Relaxed structures from a DFT study of Al3Sc (Pm-3m); L12 structure, in compression along [110]

They can include metastable forms, forms that only their symmetry keeps from distorting, and reference structures, such as a clean host or a free molecule. Many lattices were held, and may come from another functional.

The crystal (Al3Sc), relaxed in r2SCAN with its compressive strain held at 0.8% and its other strains free:
{"group": "Cmmm", "cell": {"a": 5.728, "b": 5.781, "c": 4.088}, "sites": [["Al", "2b", 0, 0.5, 0], ["Al", "4f", 0.25, 0.25, 0.5], ["Sc", "2a", 0, 0, 0]]}

The crystal (Al3Sc), relaxed in r2SCAN with its compressive strain held at 2% and its other strains free:
{"group": "Cmmm", "cell": {"a": 5.658, "b": 5.791, "c": 4.096}, "sites": [["Al", "2b", 0, 0.5, 0], ["Al", "4f", 0.25, 0.25, 0.5], ["Sc", "2a", 0, 0, 0]]}

The crystal (Al3Sc), relaxed in r2SCAN with its compressive strain held at 4% and its other strains free:
{"group": "Cmmm", "cell": {"a": 5.543, "b": 5.812, "c": 4.11}, "sites": [["Al", "2b", 0, 0.5, 0], ["Al", "4f", 0.25, 0.25, 0.5], ["Sc", "2a", 0, 0, 0]]}

The crystal (Al3Sc), relaxed in r2SCAN with its compressive strain held at 6% and its other strains free:
{"group": "Cmmm", "cell": {"a": 5.428, "b": 5.828, "c": 4.125}, "sites": [["Al", "2b", 0, 0.5, 0], ["Al", "4f", 0.25, 0.25, 0.5], ["Sc", "2a", 0, 0, 0]]}

The crystal (Al3Sc), relaxed in r2SCAN with its compressive strain held at 8% and its other strains free:
{"group": "Cmmm", "cell": {"a": 5.312, "b": 5.841, "c": 4.139}, "sites": [["Al", "2b", 0, 0.5, 0], ["Al", "4f", 0.25, 0.25, 0.5], ["Sc", "2a", 0, 0, 0]]}

The crystal (Al3Sc), relaxed in r2SCAN with its compressive strain held at 10% and its other strains free:
{"group": "Cmmm", "cell": {"a": 5.197, "b": 5.859, "c": 4.154}, "sites": [["Al", "2b", 0, 0.5, 0], ["Al", "4f", 0.25, 0.25, 0.5], ["Sc", "2a", 0, 0, 0]]}

The crystal (Al3Sc), relaxed in r2SCAN with its compressive strain held at 12% and its other strains free:
{"group": "Cmmm", "cell": {"a": 5.081, "b": 5.882, "c": 4.169}, "sites": [["Al", "2b", 0, 0.5, 0], ["Al", "4f", 0.25, 0.25, 0.5], ["Sc", "2a", 0, 0, 0]]}

The crystal (Al3Sc), relaxed in r2SCAN with its compressive strain held at 14% and its other strains free:
{"group": "Cmmm", "cell": {"a": 4.966, "b": 5.92, "c": 4.186}, "sites": [["Al", "2b", 0, 0.5, 0], ["Al", "4f", 0.25, 0.25, 0.5], ["Sc", "2a", 0, 0, 0]]}

The crystal (Al3Sc), relaxed in r2SCAN with its compressive strain held at 16% and its other strains free:
{"group": "Cmmm", "cell": {"a": 4.85, "b": 5.928, "c": 4.197}, "sites": [["Al", "2b", 0, 0.5, 0], ["Al", "4f", 0.25, 0.25, 0.5], ["Sc", "2a", 0, 0, 0]]}

The crystal (Al3Sc), relaxed in r2SCAN with its compressive strain held at 18% and its other strains free:
{"group": "Cmmm", "cell": {"a": 4.735, "b": 5.923, "c": 4.217}, "sites": [["Al", "2b", 0, 0.5, 0], ["Al", "4f", 0.25, 0.25, 0.5], ["Sc", "2a", 0, 0, 0]]}

The crystal (Al3Sc), relaxed in r2SCAN with its compressive strain held at 20% and its other strains free:
{"group": "Cmmm", "cell": {"a": 4.619, "b": 5.926, "c": 4.247}, "sites": [["Al", "2b", 0, 0.5, 0], ["Al", "4f", 0.25, 0.25, 0.5], ["Sc", "2a", 0, 0, 0]]}

The crystal (Al3Sc), relaxed in r2SCAN with its compressive strain held at 22% and its other strains free:
{"group": "Cmmm", "cell": {"a": 4.504, "b": 5.952, "c": 4.281}, "sites": [["Al", "2b", 0, 0.5, 0], ["Al", "4f", 0.25, 0.25, 0.5], ["Sc", "2a", 0, 0, 0]]}

The crystal (Al3Sc), relaxed in r2SCAN with its compressive strain held at 24% and its other strains free:
{"group": "Cmmm", "cell": {"a": 4.388, "b": 5.977, "c": 4.308}, "sites": [["Al", "2b", 0, 0.5, 0], ["Al", "4f", 0.25, 0.25, 0.5], ["Sc", "2a", 0, 0, 0]]}

The crystal (Al3Sc), relaxed in r2SCAN with its compressive strain held at 26% and its other strains free:
{"group": "Cmmm", "cell": {"a": 4.273, "b": 5.969, "c": 4.323}, "sites": [["Al", "2b", 0, 0.5, 0], ["Al", "4f", 0.25, 0.25, 0.5], ["Sc", "2a", 0, 0, 0]]}

The crystal (Al3Sc), relaxed in r2SCAN with its compressive strain held at 28% and its other strains free:
{"group": "Cmmm", "cell": {"a": 4.157, "b": 5.96, "c": 4.362}, "sites": [["Al", "2b", 0, 0.5, 0], ["Al", "4f", 0.25, 0.25, 0.5], ["Sc", "2a", 0, 0, 0]]}

The crystal (Al3Sc), relaxed in r2SCAN with its compressive strain held at 30% and its other strains free:
{"group": "Cmmm", "cell": {"a": 4.042, "b": 5.963, "c": 4.432}, "sites": [["Al", "2b", 0, 0.5, 0], ["Al", "4f", 0.25, 0.25, 0.5], ["Sc", "2a", 0, 0, 0]]}

The crystal (Al3Sc), relaxed in PBEsol with its compressive strain held at 0.8% and its other strains free:
{"group": "Cmmm", "cell": {"a": 5.713, "b": 5.767, "c": 4.078}, "sites": [["Al", "2b", 0, 0.5, 0], ["Al", "4f", 0.25, 0.25, 0.5], ["Sc", "2a", 0, 0, 0]]}

The crystal (Al3Sc), relaxed in PBEsol with its compressive strain held at 2% and its other strains free:
{"group": "Cmmm", "cell": {"a": 5.644, "b": 5.779, "c": 4.087}, "sites": [["Al", "2b", 0, 0.5, 0], ["Al", "4f", 0.25, 0.25, 0.5], ["Sc", "2a", 0, 0, 0]]}

The crystal (Al3Sc), relaxed in PBEsol with its compressive strain held at 4% and its other strains free:
{"group": "Cmmm", "cell": {"a": 5.529, "b": 5.801, "c": 4.102}, "sites": [["Al", "2b", 0, 0.5, 0], ["Al", "4f", 0.25, 0.25, 0.5], ["Sc", "2a", 0, 0, 0]]}

The crystal (Al3Sc), relaxed in PBEsol with its compressive strain held at 6% and its other strains free:
{"group": "Cmmm", "cell": {"a": 5.414, "b": 5.818, "c": 4.117}, "sites": [["Al", "2b", 0, 0.5, 0], ["Al", "4f", 0.25, 0.25, 0.5], ["Sc", "2a", 0, 0, 0]]}

The crystal (Al3Sc), relaxed in PBEsol with its compressive strain held at 8% and its other strains free:
{"group": "Cmmm", "cell": {"a": 5.299, "b": 5.832, "c": 4.132}, "sites": [["Al", "2b", 0, 0.5, 0], ["Al", "4f", 0.25, 0.25, 0.5], ["Sc", "2a", 0, 0, 0]]}

The crystal (Al3Sc), relaxed in PBEsol with its compressive strain held at 10% and its other strains free:
{"group": "Cmmm", "cell": {"a": 5.184, "b": 5.851, "c": 4.147}, "sites": [["Al", "2b", 0, 0.5, 0], ["Al", "4f", 0.25, 0.25, 0.5], ["Sc", "2a", 0, 0, 0]]}

The crystal (Al3Sc), relaxed in PBEsol with its compressive strain held at 12% and its other strains free:
{"group": "Cmmm", "cell": {"a": 5.068, "b": 5.878, "c": 4.162}, "sites": [["Al", "2b", 0, 0.5, 0], ["Al", "4f", 0.25, 0.25, 0.5], ["Sc", "2a", 0, 0, 0]]}

The crystal (Al3Sc), relaxed in PBEsol with its compressive strain held at 14% and its other strains free:
{"group": "Cmmm", "cell": {"a": 4.953, "b": 5.915, "c": 4.179}, "sites": [["Al", "2b", 0, 0.5, 0], ["Al", "4f", 0.25, 0.25, 0.5], ["Sc", "2a", 0, 0, 0]]}

The crystal (Al3Sc), relaxed in PBEsol with its compressive strain held at 16% and its other strains free:
{"group": "Cmmm", "cell": {"a": 4.838, "b": 5.921, "c": 4.191}, "sites": [["Al", "2b", 0, 0.5, 0], ["Al", "4f", 0.25, 0.25, 0.5], ["Sc", "2a", 0, 0, 0]]}

The crystal (Al3Sc), relaxed in PBEsol with its compressive strain held at 18% and its other strains free:
{"group": "Cmmm", "cell": {"a": 4.723, "b": 5.917, "c": 4.213}, "sites": [["Al", "2b", 0, 0.5, 0], ["Al", "4f", 0.25, 0.25, 0.5], ["Sc", "2a", 0, 0, 0]]}

The crystal (Al3Sc), relaxed in PBEsol with its compressive strain held at 20% and its other strains free:
{"group": "Cmmm", "cell": {"a": 4.608, "b": 5.924, "c": 4.244}, "sites": [["Al", "2b", 0, 0.5, 0], ["Al", "4f", 0.25, 0.25, 0.5], ["Sc", "2a", 0, 0, 0]]}

The crystal (Al3Sc), relaxed in PBEsol with its compressive strain held at 22% and its other strains free:
{"group": "Cmmm", "cell": {"a": 4.492, "b": 5.953, "c": 4.277}, "sites": [["Al", "2b", 0, 0.5, 0], ["Al", "4f", 0.25, 0.25, 0.5], ["Sc", "2a", 0, 0, 0]]}

The crystal (Al3Sc), relaxed in PBEsol with its compressive strain held at 24% and its other strains free:
{"group": "Cmmm", "cell": {"a": 4.377, "b": 5.979, "c": 4.302}, "sites": [["Al", "2b", 0, 0.5, 0], ["Al", "4f", 0.25, 0.25, 0.5], ["Sc", "2a", 0, 0, 0]]}

The crystal (Al3Sc), relaxed in PBEsol with its compressive strain held at 26% and its other strains free:
{"group": "Cmmm", "cell": {"a": 4.262, "b": 5.973, "c": 4.317}, "sites": [["Al", "2b", 0, 0.5, 0], ["Al", "4f", 0.25, 0.25, 0.5], ["Sc", "2a", 0, 0, 0]]}

The crystal (Al3Sc), relaxed in PBEsol with its compressive strain held at 28% and its other strains free:
{"group": "Cmmm", "cell": {"a": 4.147, "b": 5.972, "c": 4.362}, "sites": [["Al", "2b", 0, 0.5, 0], ["Al", "4f", 0.25, 0.25, 0.5], ["Sc", "2a", 0, 0, 0]]}

The crystal (Al3Sc), relaxed in PBEsol with its compressive strain held at 30% and its other strains free:
{"group": "Cmmm", "cell": {"a": 4.032, "b": 5.976, "c": 4.435}, "sites": [["Al", "2b", 0, 0.5, 0], ["Al", "4f", 0.25, 0.25, 0.5], ["Sc", "2a", 0, 0, 0]]}

The crystal (Al3Sc), relaxed in RPBE with its compressive strain held at 0.8% and its other strains free:
{"group": "Cmmm", "cell": {"a": 5.802, "b": 5.856, "c": 4.142}, "sites": [["Al", "2b", 0, 0.5, 0], ["Al", "4f", 0.25, 0.25, 0.5], ["Sc", "2a", 0, 0, 0]]}

The crystal (Al3Sc), relaxed in RPBE with its compressive strain held at 2% and its other strains free:
{"group": "Cmmm", "cell": {"a": 5.732, "b": 5.87, "c": 4.15}, "sites": [["Al", "2b", 0, 0.5, 0], ["Al", "4f", 0.25, 0.25, 0.5], ["Sc", "2a", 0, 0, 0]]}

The crystal (Al3Sc), relaxed in RPBE with its compressive strain held at 4% and its other strains free:
{"group": "Cmmm", "cell": {"a": 5.615, "b": 5.892, "c": 4.167}, "sites": [["Al", "2b", 0, 0.5, 0], ["Al", "4f", 0.25, 0.25, 0.5], ["Sc", "2a", 0, 0, 0]]}

The crystal (Al3Sc), relaxed in RPBE with its compressive strain held at 6% and its other strains free:
{"group": "Cmmm", "cell": {"a": 5.498, "b": 5.913, "c": 4.18}, "sites": [["Al", "2b", 0, 0.5, 0], ["Al", "4f", 0.25, 0.25, 0.5], ["Sc", "2a", 0, 0, 0]]}

The crystal (Al3Sc), relaxed in RPBE with its compressive strain held at 8% and its other strains free:
{"group": "Cmmm", "cell": {"a": 5.381, "b": 5.931, "c": 4.195}, "sites": [["Al", "2b", 0, 0.5, 0], ["Al", "4f", 0.25, 0.25, 0.5], ["Sc", "2a", 0, 0, 0]]}

The crystal (Al3Sc), relaxed in RPBE with its compressive strain held at 10% and its other strains free:
{"group": "Cmmm", "cell": {"a": 5.264, "b": 5.955, "c": 4.209}, "sites": [["Al", "2b", 0, 0.5, 0], ["Al", "4f", 0.25, 0.25, 0.5], ["Sc", "2a", 0, 0, 0]]}

The crystal (Al3Sc), relaxed in RPBE with its compressive strain held at 12% and its other strains free:
{"group": "Cmmm", "cell": {"a": 5.147, "b": 5.99, "c": 4.224}, "sites": [["Al", "2b", 0, 0.5, 0], ["Al", "4f", 0.25, 0.25, 0.5], ["Sc", "2a", 0, 0, 0]]}

The crystal (Al3Sc), relaxed in RPBE with its compressive strain held at 14% and its other strains free:
{"group": "Cmmm", "cell": {"a": 5.03, "b": 6.033, "c": 4.239}, "sites": [["Al", "2b", 0, 0.5, 0], ["Al", "4f", 0.25, 0.25, 0.5], ["Sc", "2a", 0, 0, 0]]}

The crystal (Al3Sc), relaxed in RPBE with its compressive strain held at 16% and its other strains free:
{"group": "Cmmm", "cell": {"a": 4.913, "b": 6.042, "c": 4.251}, "sites": [["Al", "2b", 0, 0.5, 0], ["Al", "4f", 0.25, 0.25, 0.5], ["Sc", "2a", 0, 0, 0]]}

The crystal (Al3Sc), relaxed in RPBE with its compressive strain held at 18% and its other strains free:
{"group": "Cmmm", "cell": {"a": 4.796, "b": 6.041, "c": 4.275}, "sites": [["Al", "2b", 0, 0.5, 0], ["Al", "4f", 0.25, 0.25, 0.5], ["Sc", "2a", 0, 0, 0]]}

The crystal (Al3Sc), relaxed in RPBE with its compressive strain held at 20% and its other strains free:
{"group": "Cmmm", "cell": {"a": 4.679, "b": 6.054, "c": 4.308}, "sites": [["Al", "2b", 0, 0.5, 0], ["Al", "4f", 0.25, 0.25, 0.5], ["Sc", "2a", 0, 0, 0]]}

The crystal (Al3Sc), relaxed in RPBE with its compressive strain held at 22% and its other strains free:
{"group": "Cmmm", "cell": {"a": 4.562, "b": 6.101, "c": 4.342}, "sites": [["Al", "2b", 0, 0.5, 0], ["Al", "4f", 0.25, 0.25, 0.5], ["Sc", "2a", 0, 0, 0]]}

The crystal (Al3Sc), relaxed in RPBE with its compressive strain held at 24% and its other strains free:
{"group": "Cmmm", "cell": {"a": 4.445, "b": 6.14, "c": 4.358}, "sites": [["Al", "2b", 0, 0.5, 0], ["Al", "4f", 0.25, 0.25, 0.5], ["Sc", "2a", 0, 0, 0]]}

The crystal (Al3Sc), relaxed in RPBE with its compressive strain held at 26% and its other strains free:
{"group": "Cmmm", "cell": {"a": 4.328, "b": 6.139, "c": 4.369}, "sites": [["Al", "2b", 0, 0.5, 0], ["Al", "4f", 0.25, 0.25, 0.5], ["Sc", "2a", 0, 0, 0]]}

The crystal (Al3Sc), relaxed in RPBE with its compressive strain held at 28% and its other strains free:
{"group": "Cmmm", "cell": {"a": 4.211, "b": 6.126, "c": 4.419}, "sites": [["Al", "2b", 0, 0.5, 0], ["Al", "4f", 0.25, 0.25, 0.5], ["Sc", "2a", 0, 0, 0]]}

The crystal (Al3Sc), relaxed in RPBE with its compressive strain held at 30% and its other strains free:
{"group": "Cmmm", "cell": {"a": 4.094, "b": 6.117, "c": 4.505}, "sites": [["Al", "2b", 0, 0.5, 0], ["Al", "4f", 0.25, 0.25, 0.5], ["Sc", "2a", 0, 0, 0]]}
